When BaMg2O3 [Immm] is calculated with HSE06, the computed direct band gap is 4.93 eV, the ρ is 4.92 g/cm3 and the formation energy with respect to competing phases is 47 meV atom⁻¹.